We ran RPBE//r2SCAN+rVV10 on the reaction H* + H* → H2(g) (recombinative desorption) at the two atoms of one dimer (Ge-H and Ge-H) on otherwise clean 1 ML Ge/Si(001)-(2×1) (surface supercell of 2.36 nm²) (remark: not checked against measurements; other bonds change too; the surface rearranged as it relaxed) and found that its reaction energy including product desorption is 0.76 eV, its reaction energy ΔE before by-product desorption, products adsorbed is 0.79 eV and its desorption energy of the volatile product is -0.03 eV. When the gas-phase dissociative ionization e⁻ + InMe3(CO) → InMe2(CO)⁺ + CH3 + 2 e⁻ is calculated with CCSD(T)//ωB97X-D3(BJ) (remark: not checked against measurements), the minimum energy thermochemically required for the reaction at 0 K is 8.38 eV. We ran optB88-vdW on rev-vdW-DF2 geometries on an ordered monolayer of the sulfonic acid C18H38O3S (R-SO3H → RSO3* + ½ H2, R = octadecyl) on bare Co(0001) substrate (grafting density 3.17 molecules/nm², 1 per simulation cell) (remark: not checked against measurements; noisy by about 0.05 eV) and found that its work function of the bare surface is 5.24 eV. When single Co atom on freestanding 1T-HfSe2 monolayer with one Se vacancy in the top Se layer (adsorption minimum, atom coming from beneath the sheet) is calculated with r2SCAN+rVV10 (remark: the spin state depends on the k-mesh), the Hirshfeld atomic spin moment, Co is 0.72 μB and the total magnetic moment is 1 μB. When inward diffusion of F at the Ir(111) surface (1.7 F atoms/nm², from its most stable site on the surface to that 2.15 to 4.3 Å deep) is calculated with rev-vdW-DF2 (remark: not checked against measurements; the saddle leads to a state with a displaced host atom), the attempt frequency at 300 °C is 9.3e+11 s⁻¹. We ran r2SCAN with HSE06 band edges on arsenic on the oxygen site in c-In2O3 (remark: an unsure finite-size correction; the host's gap may be too narrow; this method missed its lab check) and found that its E(+3/+1) - E_VBM is 2.00 eV and its E_CBM - E(+3/+1) is 0.61 eV. We ran r2SCAN+rVV10 on tetragonal HfO2 in P42/nmc with La at 6.25% and Al at 6.25% of the cation sites and O vacancies at 3.12% of the O sites for charge neutrality (0 GPa, Hf28La2Al2O62 quasirandom supercell, single configuration) (remark: the tetragonal cell is distorted, and is tetragonal only on average) and found that its La effective coordination number is 7.6, its mean bond length at La sites is 2.469 angstrom, its Hf effective coordination number is 6.6, its mean bond length at Hf sites is 2.128 angstrom, its Al effective coordination number is 4.0 and its mean bond length at Al sites is 1.799 angstrom. When Sn on Ge's site in rutile GeO2 (space group P42/mnm) (neutral, 1e20 defects/cm³) is calculated with PBEsol (partly with r2SCAN force constants) + T-matrix and Boltzmann transport (remark: the same calculation in r2SCAN missed its lab check), the mean phonon relaxation rate due to defect scattering at 1.5 THz is 0.23 ns⁻¹, the mean phonon relaxation rate due to defect scattering at 2 THz is 0.79 ns⁻¹, the mean phonon relaxation rate due to defect scattering at 3 THz is 11 ns⁻¹, the mean phonon relaxation rate due to defect scattering at 4 THz is 72 ns⁻¹, the mean phonon relaxation rate due to defect scattering at 6 THz is 37 ns⁻¹ and the mean phonon relaxation rate due to defect scattering at 8 THz is 58 ns⁻¹. When W on C's site in 4H-SiC (space group P63mc) (4H polytype, hexagonal (h) C site, neutral, W relaxed off the site, like an interstitial beside a vacancy, averaged over directions) is calculated with r2SCAN + T-matrix and Boltzmann transport (remark: this method missed its lab check; rough, as it's largely extrapolated to long waves), the phonon heat conductivity for 1 × 10²¹ defects per cubic centimeter at 300 K is 30.4 W m-1 K-1. When the gas-phase dissociative ionization e⁻ + InMe2(OtBu) → InMe2 + OtBu⁺ (rearranged) + 2 e⁻ is calculated with r2SCAN-D4//ωB97X-D3(BJ) (remark: not checked against measurements), the minimum energy thermochemically required for the reaction at 0 K is 9.19 eV. We ran ωB97M-V/SMD//B3LYP-D4 on cleavage of the Si–C bond in Si(OSiH3)2(OH)-CH3, a molecular model of low-k organosilicate glass, by aqueous HF (3 additional explicit water molecules, 1 M etchant, associative mechanism) (remark: this method missed its lab check; the change with temperature is unreliable) and found that its Gibbs energy of activation at 80 °C taken as the largest increase from the reactants or any preceding minimum is 183.5 kJ mol⁻¹ and its log10 of the Eyring rate constant per bond (s⁻¹) at 80 °C and 1 M etchant is -14.3. When a C atom (in C6H5CoO; bonded to H, 2 C and Co; one of 5 alike) of the adsorbed product of the step CoCp(CO)2 → Co(C5H5)(CO)* + CO* on bare Rh(111) (coverage 1.01 per nm²) is calculated with r2SCAN on r2SCAN+rVV10 geometries (remark: the product may have lower forms; a charge-transfer final state, so the main line may lie higher), the Bader charge of C with the core hole (hole charge included) is -1.23 e and the extra electrons in the adsorbate's Bader volumes with the core hole relative to the ground state (overestimate of charge transfer) is 0.84.